{"compound": "Na4SnO4", "space_group": "P-1", "system": "+2% uniaxial strain along [001], other dimensions held", "method": "GGA-PBE", "calculated energy band gap [eV]": 2.05}